polar orthorhombic (Pca21) HfO₂ with Sc on 6.25% of the cation sites and Mo on 3.12% of the cation sites, at zero stress, single quasirandom Hf₂₉Sc₂MoO₆₄ supercell without domain walls, tensor axes: 1 long axis, 3 along P (P = 0 in fluorite); LDA (remark: not checked against measurements); piezoelectric charge coefficient (d33): -2.5 pm/V; piezoelectric charge coefficient (d31): -2.3 pm/V; piezoelectric charge coefficient (d32): -1.9 pm/V; piezoelectric charge coefficient (d15): -2.2 pm/V; piezoelectric charge coefficient (d24): 7.9 pm/V; d33,f (clamped film, along c): -3.88 pm/V
wurtzite ZnS with Cd on 33.3% of the cation sites, stress-free, one quasi-random Zn32Cd16S48 cell, single domain; LDA (remark: not checked against measurements); piezoelectric charge coefficient (d33): 3.8 pm/V; piezoelectric charge coefficient (d31): -2.2 pm/V; piezoelectric charge coefficient (d15): -6.0 pm/V; d33,f (clamped film, along c): 2.14 pm/V
polar orthorhombic (Pca21) Hf₀.₇₅Zr₀.₂₅O₂ with Si on 3.12% of the cation sites, at zero stress, single quasirandom Hf₂₃Zr₈SiO₆₄ supercell without domain walls, tensor axes: 1 long axis, 3 along P (P = 0 in fluorite); LDA (remark: not checked against measurements); piezoelectric charge coefficient (d33): -2.6 pm/V; piezoelectric charge coefficient (d31): -2.8 pm/V; piezoelectric charge coefficient (d32): -1.9 pm/V; piezoelectric charge coefficient (d15): -3.7 pm/V; piezoelectric charge coefficient (d24): 9.0 pm/V; d33,f (clamped film, along c): -4.18 pm/V
polar orthorhombic (Pca21) HfO2 with La on 6.25% of the cation sites and H on 3.12% of the anion sites, stress-free, one quasi-random Hf30La2O62H2 cell, single domain, axis 1 the long one and 3 along the polarization as counted from fluorite; HSE06 (remark: not checked against measurements); piezoelectric charge coefficient (d33): -1.9 pm/V; piezoelectric charge coefficient (d31): -4.5 pm/V; piezoelectric charge coefficient (d32): -1.4 pm/V; piezoelectric charge coefficient (d15): -4.3 pm/V; piezoelectric charge coefficient (d24): 4.7 pm/V; d33,f (clamped film, along c): -3.53 pm/V
wurtzite GaN with Zn on 12.5% of the cation sites and Ge on 12.5% of the cation sites, stress-free, one quasi-random Ga36Zn6Ge6N48 cell, single domain; r²SCAN+rVV10 (remark: this method missed its lab check); piezoelectric charge coefficient (d33): 2.6 pm/V; piezoelectric charge coefficient (d31): -1.4 pm/V; piezoelectric charge coefficient (d15): -3.3 pm/V; d33,f (clamped film, along c): 1.90 pm/V
Fe-substituted wurtzite GaN (16.7% cation-site substitution), stress-free, Ga₄₀Fe₈N₄₈ SQS supercell, one configuration, monodomain; r²SCAN+rVV10 (remark: this method missed its lab check; an electronic state is unsure); piezoelectric charge coefficient (d33): 3.0 pm/V; piezoelectric charge coefficient (d31): -1.5 pm/V; piezoelectric charge coefficient (d15): -3.0 pm/V; d33,f (clamped film, along c): 2.09 pm/V
polar orthorhombic (Pca21) HfO2 with Sr on 3.12% of the cation sites and Ta on 6.25% of the cation sites, stress-free, one quasi-random Hf29Ta2SrO64 cell, single domain, axis 1 the long one and 3 along the polarization as counted from fluorite; HSE06 (remark: not checked against measurements); piezoelectric charge coefficient (d33): -1.6 pm/V; piezoelectric charge coefficient (d31): -4.8 pm/V; piezoelectric charge coefficient (d32): -1.4 pm/V; piezoelectric charge coefficient (d15): -3.4 pm/V; piezoelectric charge coefficient (d24): 6.2 pm/V; d33,f (clamped film, along c): -3.30 pm/V
polar orthorhombic (Pca21) HfO2 with Sc on 6.25% of the cation sites and P on 6.25% of the cation sites, stress-free, one quasi-random Hf28Sc2P2O64 cell, single domain, axis 1 the long one and 3 along the polarization as counted from fluorite; r²SCAN+rVV10 (remark: not checked against measurements; uncertain, as one strain is very soft); piezoelectric charge coefficient (d33): -2.1 pm/V; piezoelectric charge coefficient (d31): -3.0 pm/V; piezoelectric charge coefficient (d32): -3.2 pm/V; piezoelectric charge coefficient (d15): -5.7 pm/V; piezoelectric charge coefficient (d24): 10.4 pm/V
polar orthorhombic (Pca21) Hf0.5Zr0.5O2 with Y on 6.25% of the cation sites and W on 3.12% of the cation sites, stress-free, one quasi-random Zr15Hf14Y2WO64 cell, single domain, axis 1 the long one and 3 along the polarization as counted from fluorite; r2SCAN (remark: not checked against measurements); piezoelectric charge coefficient (d33): -1.8 pm/V; piezoelectric charge coefficient (d31): -5.2 pm/V; piezoelectric charge coefficient (d32): -2.3 pm/V; piezoelectric charge coefficient (d15): -4.1 pm/V; piezoelectric charge coefficient (d24): 7.6 pm/V; d33,f (clamped film, along c): -3.92 pm/V
Mg-substituted wurtzite ZnS (4.17% cation-site substitution), stress-free, Zn₄₆Mg₂S₄₈ SQS supercell, one configuration, monodomain; LDA (remark: not checked against measurements); piezoelectric charge coefficient (d33): 2.3 pm/V; piezoelectric charge coefficient (d31): -1.5 pm/V; piezoelectric charge coefficient (d15): -4.0 pm/V; d33,f (clamped film, along c): 1.36 pm/V
polar orthorhombic (Pca21) Hf₀.₇₅Zr₀.₂₅O₂ with Ge on 6.25% of the cation sites, at zero stress, single quasirandom Hf₂₃Zr₇Ge₂O₆₄ supercell without domain walls, tensor axes: 1 long axis, 3 along P (P = 0 in fluorite); LDA (remark: not checked against measurements; uncertain, as one strain is very soft); piezoelectric charge coefficient (d33): -2.5 pm/V; piezoelectric charge coefficient (d31): -4.0 pm/V; piezoelectric charge coefficient (d32): -1.9 pm/V; piezoelectric charge coefficient (d15): -4.2 pm/V; piezoelectric charge coefficient (d24): 9.8 pm/V
polar orthorhombic (Pca21) Hf0.5Zr0.5O2 with Tm on 6.25% of the cation sites and compensating vacancies on 1.56% of the O sites, stress-free, one quasi-random Hf15Zr15Tm2O63 cell, single domain, axis 1 the long one and 3 along the polarization as counted from fluorite; r²SCAN+rVV10 (remark: not checked against measurements); piezoelectric charge coefficient (d33): -2.3 pm/V; piezoelectric charge coefficient (d31): -1.6 pm/V; piezoelectric charge coefficient (d32): -2.6 pm/V; piezoelectric charge coefficient (d15): -2.1 pm/V; piezoelectric charge coefficient (d24): 7.5 pm/V; d33,f (clamped film, along c): -3.66 pm/V